Simulation summary

Within PET-MAD-S 1.6 (machine-learned potential), neutral nitrogen at an interstitial site (N_i) in tetragonal TiNbZn2 (space group P4/mmm) (32-atom simulation cell, with respect to the elemental phases) is found to have a defect formation energy of -1.77 eV.

Within PBEsol, the (0 0 1) surface plane of sanguite (KCuCl3) (8.6 Å thick film) (remark: not the ground state; doubtful) is found to have a largest local magnetic moment (spin contribution) of 0.192 Bohr magnetons.

Substitutional cadmium on the aluminum site (CdAl) in tetragonal CaZn4Al2 (space group I4/mmm) (sublattice concentration 1/8) was studied in r2SCAN, where its cell parameter a equals 6.807 Å, its lattice constant c equals 5.203 Å, its average nearest-neighbor distance at the 10-coordinate dopant site equals 2.832 Å and its per-atom volume change ΔV/V_0 equals 1.211 %.

Within r2SCAN, the (001) surface of Mg8PdAu2 (space group Immm) (6.2 Å film) (remark: doubtful) is found to have a density of states N(E) averaged over approximately E_F ± 0.2 eV of 0.369 states/eV per atom.

Within HSE06+D3, orthorhombic ScSeCl (space group Pmmn) is found to have a cell parameter a of 3.749 Å, a lattice constant b of 5.354 Å, a lattice constant c of 7.582 Å, a D_calc of 3.478 g cm⁻³, an average distance from each atom to its closest neighbor of 2.565 Å and an average interlayer distance d of 7.582 Å.

Within LDA, tetragonal Cr2Pd5Pt (space group I4/mmm) (remark: not the ground state) is found to have a magnetic moment of 0.61 μB/atom.

monoclinic Mg2VBr6 (space group C2/m) was studied in r2SCAN+D3(BJ), where its average volume per atom equals 26.1 Å³ per atom.

monoclinic TiTa2Nb2 (space group C2/m) was studied in HISS, where its density of states N(E) averaged over approximately E_F ± 0.2 eV equals 1.068 states/eV per atom.

tetragonal Hf4CN(1 0 0) (space group I41md) (11.3 Å thick film) was studied in BEEF-vdW, where its density of states N(E) averaged over approximately E_F ± 0.2 eV equals 0.662 states/eV per atom.

LaIn2BiSe4 (space group P2/m) was studied in r2SCAN, where its calculated largest spacing between adjacent energy levels near the Fermi level equals 0.220 eV and its calculated highest occupied to lowest unoccupied eigenvalue gap equals 0.220 eV.

Within mBEEF, monoclinic Sc2Au2Zn3(1 0 0) (space group C2/m) (8.8 Å thick film) (remark: doubtful: it includes the strain energy of another functional's geometry) is found to have a γ_surf of 1.35 J m⁻².

Within r2SCAN, a neutral Ba vacancy (14-fold site) in Ba6PdN (space group C2/m) (32-atom cell) is found to have a maximum change in position of a host atom of 0.452 Å.

Substitutional indium on the iron site (InFe) (10-fold site) in trigonal Fe2Te (space group P-3m1) (sublattice concentration 1/16) was studied in r2SCAN (remark: doubtful: it includes the strain energy of another functional's geometry), where its ΔE_sub equals 1.00 eV.

Within HSE06, substitutional tin on the aluminum site (SnAl) in tetragonal Fe2CoAl4 (space group I4/mmm) (sublattice concentration 1/16) (remark: doubtful: the average over energy may be far from the value at the Fermi level itself, and can even change the other way) is found to have a density of states N(E) averaged over approximately E_F ± 0.4 eV of 0.233 states/eV per atom.

tetragonal AgHg2BSe4 (space group I-4) was studied in EV93 (remark: doubtful: the gap is so narrow that the bands may be inverted), where its effective mass of electrons equals 0.04 mₑ.

A sheet of CdClI (space group P21/m) (3 layers) was studied in LDA, where its electron affinity (EA) equals 4.26 eV.

YRu4P12 (space group Im-3) was studied in TPSS (remark: doubtful: it includes the strain energy of another functional's geometry), where its formation energy from the elements equals -0.61 eV atom⁻¹.

Within PBEsol, Li2AlGaTeSe3 (space group P1) is found to have an average volume per atom of 24.6 Å³ per atom.

Within HISS, Pd substituting for Cu in TaRuNiCu (space group Pmmm) (1 in 8) is found to have a density of states N(E) averaged over approximately E_F ± 0.4 eV of 0.169 states/eV per atom.

Within r2SCAN, substitutional cadmium on the indium site (CdIn) (site 2 of 2) in tetragonal ordered MgIn0.8Ga0.2 (space group P4/mmm) (sublattice concentration 1/16) is found to have a density of states N(E) averaged over approximately E_F ± 0.4 eV of 0.349 states/eV per atom.

Substitutional cadmium on the gallium site (CdGa) in orthorhombic ScZnGaO4 (space group Imma) (sublattice concentration 1/4) was studied in PBEsol, where its ΔE_sub equals 3.80 eV.

triclinic AlGaP2Te4Se4 (space group P1) was studied in HSE06, where its isotropic shear modulus μ (Hill approximation) equals 11.44 GPa, its Hill Young's modulus E_H equals 27.96 GPa, its energy of mixing ΔE_mix (reference states: AlPTe2Se2 and GaPTe2Se2, both in space group P1) equals -0.004 meV atom⁻¹, its Poisson's ratio (Hill) equals 0.222, its speed of sound (longitudinal, polycrystalline) equals 2.691 km s⁻¹ and its polycrystalline shear wave velocity equals 1.609 km s⁻¹.

cubic RhNiCuZn (space group F-43m) was studied in LDA, where its density of states N(E) averaged over approximately E_F ± 0.2 eV equals 1.369 states/eV per atom and its mean carrier speed at the Fermi energy equals 2.063 10⁵ m/s.

tetragonal TiPt(1 1 0) (space group P4/mmm) (5.9 Å thick film) was studied in r2SCAN, where its γ_surf equals 2.26 J m⁻².